First-principles data

According to r2SCAN, a Zn atom (bonded to 4 O; 2.66 Å from the defect) at an O vacancy holding one H (charge +1; as H on metal; the missing O was bonded to 3 In and 1 Zn; nearest metals In at 2.1 Å, In at 2.1 Å, In at 2.5 Å, Zn at 2.7 Å and Ga at 3.1 Å) in amorphous InGaZnO4 generated with a cooling rate of 3 K/ps (remark: not checked against measurements; a learned potential made the glass; without the cell's charged background, about 0.2 eV higher per unit of positive charge; with the core hole its sign may differ) has an initial-state Zn 1s binding-energy shift (relative to its element's mean in the defect-free film) of 0.37 eV and an initial-state Zn 1s binding-energy shift (relative to the same atom without the defect) of 0.35 eV.

At the r2SCAN level, a Zn atom (bonded to 5 O; 3.75 Å from the defect) at an O vacancy holding one H (charge -1; as H on metal; the missing O was bonded to 1 In and 3 Zn; nearest metals In at 1.4 Å, Zn at 1.8 Å, Zn at 2.1 Å, Zn at 2.7 Å and Zn at 3.3 Å) in amorphous In-Zn oxide (In:Zn = 1:3) (remark: not checked against measurements; a learned potential made the glass; it may ionize in a larger cell; metals trap two of the electrons, and in HSE06 such forms are almost never as stable as charge +1; without the cell's charged background, about 0.2 eV higher per unit of positive charge; with the core hole its sign may differ) shows an initial-state Zn 1s binding-energy shift (relative to its element's mean in the defect-free film) of -0.64 eV and an initial-state Zn 1s binding-energy shift (relative to the same atom without the defect) of 0.04 eV.

According to r2SCAN, a Zn atom (bonded to 4 O; 3.50 Å from the defect) at an O vacancy (charge +2; the missing O was bonded to 1 Ga and 3 Zn; nearest metals Zn at 1.9 Å, Zn at 2.4 Å, Ga at 2.8 Å, Zn at 3.0 Å and Zn at 3.1 Å) in amorphous In-Ga-Zn-O (In:Ga:Zn = 1:3:6) (remark: not checked against measurements; a learned potential made the glass; without the cell's charged background, about 0.2 eV higher per unit of positive charge; with the core hole its sign may differ) has an initial-state Zn 1s binding-energy shift (relative to its element's mean in the defect-free film) of 0.19 eV and an initial-state Zn 1s binding-energy shift (relative to the same atom without the defect) of 0.26 eV.

According to r2SCAN, a Zn atom (bonded to 4 O; 3.28 Å from the defect) at an O vacancy (charge 0; the missing O was bonded to 2 Ga and 1 Zn; nearest metals Ga at 1.4 Å, Ga at 1.6 Å, Zn at 1.7 Å, Zn at 3.3 Å and Zn at 3.4 Å) in amorphous Ga-Zn oxide (Ga:Zn = 1:5) (remark: not checked against measurements; a learned potential made the glass; with the core hole its sign may differ) has an initial-state Zn 1s binding-energy shift (relative to its element's mean in the defect-free film) of -0.14 eV and an initial-state Zn 1s binding-energy shift (relative to the same atom without the defect) of -0.15 eV.

According to r2SCAN, a Zn atom (bonded to 4 O; 3.96 Å from the defect) at an O vacancy (charge +2; the missing O was bonded to 1 In and 3 Zn; nearest metals Zn at 2.0 Å, Zn at 2.0 Å, Zn at 2.3 Å, In at 2.7 Å and In at 3.3 Å) in amorphous In-Zn oxide (In:Zn = 2:1) (remark: not checked against measurements; a learned potential made the glass; without the cell's charged background, about 0.2 eV higher per unit of positive charge; with the core hole its sign may differ) has an initial-state Zn 1s binding-energy shift (relative to its element's mean in the defect-free film) of 0.16 eV and an initial-state Zn 1s binding-energy shift (relative to the same atom without the defect) of 0.09 eV.

According to r2SCAN, a Zn atom (bonded to 4 O; to 5 O without the defect; 2.57 Å from the defect) at an O vacancy (charge 0; the missing O was bonded to 2 In and 3 Zn; nearest metals Zn at 1.7 Å, In at 2.0 Å, Zn at 2.2 Å, Zn at 2.6 Å and In at 2.6 Å) in amorphous In-Zn oxide (In:Zn = 1:1) (remark: not checked against measurements; a learned potential made the glass; with the core hole its sign may differ) has an initial-state Zn 1s binding-energy shift (relative to its element's mean in the defect-free film) of 0.28 eV and an initial-state Zn 1s binding-energy shift (relative to the same atom without the defect) of 0.20 eV.

At the r2SCAN level, a Zn atom (bonded to 3 O and 2 H; to 4 O without the defect; 1.91 Å from the defect) at an O vacancy holding two H (charge 0; as two H on metals; the missing O was bonded to 1 In, 1 Ga and 2 Zn; nearest metals In at 1.9 Å, Zn at 2.4 Å, Zn at 2.4 Å, Ga at 2.7 Å and Zn at 3.4 Å) in amorphous In-Ga-Zn-O (In:Ga:Zn = 1:1:2) (remark: not checked against measurements; a learned potential made the glass; includes a lasting rearrangement of the glass; with the core hole its sign may differ) shows an initial-state Zn 1s binding-energy shift (relative to its element's mean in the defect-free film) of 0.91 eV and an initial-state Zn 1s binding-energy shift (relative to the same atom without the defect) of 0.74 eV.

At the r2SCAN level, a Zn atom (bonded to 4 O; 3.79 Å from the defect) at an O vacancy holding one H (charge +1; as H on metal; the missing O was bonded to 2 In and 1 Ga; nearest metals In at 2.0 Å, In at 2.4 Å, Ga at 2.4 Å, Ga at 3.2 Å and Zn at 3.5 Å) in amorphous In-Ga-Zn-O (In:Ga:Zn = 3:1:2) (remark: not checked against measurements; a learned potential made the glass; without the cell's charged background, about 0.2 eV higher per unit of positive charge; with the core hole its sign may differ) shows an initial-state Zn 1s binding-energy shift (relative to its element's mean in the defect-free film) of 0.11 eV and an initial-state Zn 1s binding-energy shift (relative to the same atom without the defect) of 0.01 eV.

According to r2SCAN, a Zn atom (bonded to 4 O; to 3 O without the defect; 2.54 Å from the defect) at interstitial H (charge -1; as a hydroxyl; nearest metals Zn at 2.3 Å, In at 2.5 Å, Zn at 2.5 Å, In at 2.6 Å and Ga at 2.7 Å) in amorphous In-Ga-Zn-O (In:Ga:Zn = 2:1:2) (remark: not checked against measurements; a learned potential made the glass; it may ionize in a larger cell; metals trap two of the electrons, and in HSE06 such forms are almost never as stable as charge +1; includes a lasting rearrangement of the glass; without the cell's charged background, about 0.2 eV higher per unit of positive charge; with the core hole its sign may differ) has an initial-state Zn 1s binding-energy shift (relative to its element's mean in the defect-free film) of -0.52 eV and an initial-state Zn 1s binding-energy shift (relative to the same atom without the defect) of -0.78 eV.

According to r2SCAN, a Zn atom (bonded to 4 O; 3.55 Å from the defect) at an O vacancy holding two H (charge 0; as two H on metals; the missing O was bonded to 2 Ga and 1 Zn; nearest metals Ga at 1.8 Å, Zn at 1.9 Å, Ga at 2.2 Å, Zn at 3.2 Å and Ga at 3.2 Å) in amorphous ternary oxide containing gallium and zinc in a mole ratio of 1 to 1 (remark: not checked against measurements; a learned potential made the glass; with the core hole its sign may differ) has an initial-state Zn 1s binding-energy shift (relative to its element's mean in the defect-free film) of -0.35 eV and an initial-state Zn 1s binding-energy shift (relative to the same atom without the defect) of -0.01 eV.

According to r2SCAN, a Zn atom (bonded to 4 O; 3.37 Å from the defect) at an O vacancy (charge 0; the missing O was bonded to 1 Ga and 2 Zn; nearest metals Ga at 1.5 Å, Zn at 1.7 Å, Zn at 1.7 Å, Zn at 3.4 Å and Zn at 3.4 Å) in amorphous In-Ga-Zn-O (In:Ga:Zn = 1:1:4) (remark: not checked against measurements; a learned potential made the glass; with the core hole its sign may differ) has an initial-state Zn 1s binding-energy shift (relative to its element's mean in the defect-free film) of 0.44 eV and an initial-state Zn 1s binding-energy shift (relative to the same atom without the defect) of -0.07 eV.

According to r2SCAN, a Zn atom (bonded to 4 O; 2.62 Å from the defect) at an O vacancy (charge +2; the missing O was bonded to 1 Ga and 2 Zn; nearest metals Zn at 2.4 Å, Zn at 2.6 Å, Ga at 2.8 Å, Ga at 3.4 Å and Ga at 3.4 Å) in amorphous In-Ga-Zn-O (In:Ga:Zn = 1:3:2) (remark: not checked against measurements; a learned potential made the glass; without the cell's charged background, about 0.2 eV higher per unit of positive charge; with the core hole its sign may differ) has an initial-state Zn 1s binding-energy shift (relative to its element's mean in the defect-free film) of 0.29 eV and an initial-state Zn 1s binding-energy shift (relative to the same atom without the defect) of 0.17 eV.

At the r2SCAN level, a Zn atom (bonded to 4 O; 2.30 Å from the defect) at an O vacancy holding one H (charge -1; as H on metal; the missing O was bonded to 1 In, 1 Ga and 2 Zn; nearest metals Zn at 1.9 Å, Ga at 1.9 Å, In at 2.2 Å, Zn at 2.3 Å and Zn at 3.4 Å) in amorphous In-Ga-Zn oxide (In:Ga:Zn = 5:1:6) (remark: not checked against measurements; a learned potential made the glass; it may ionize in a larger cell; metals trap two of the electrons, and in HSE06 such forms are almost never as stable as charge +1; without the cell's charged background, about 0.2 eV higher per unit of positive charge; with the core hole its sign may differ) shows an initial-state Zn 1s binding-energy shift (relative to its element's mean in the defect-free film) of 0.69 eV and an initial-state Zn 1s binding-energy shift (relative to the same atom without the defect) of 0.36 eV.

According to r2SCAN, a Zn atom (bonded to 4 O; 3.01 Å from the defect) at interstitial H (charge +1; as a hydroxyl; nearest metals Ga at 2.4 Å, In at 2.5 Å, Zn at 2.6 Å, In at 2.6 Å and Zn at 3.0 Å) in amorphous In-Ga-Zn-O (In:Ga:Zn = 2:1:1) (remark: not checked against measurements; a learned potential made the glass; without the cell's charged background, about 0.2 eV higher per unit of positive charge; with the core hole its sign may differ) has an initial-state Zn 1s binding-energy shift (relative to its element's mean in the defect-free film) of -0.21 eV and an initial-state Zn 1s binding-energy shift (relative to the same atom without the defect) of 0.03 eV.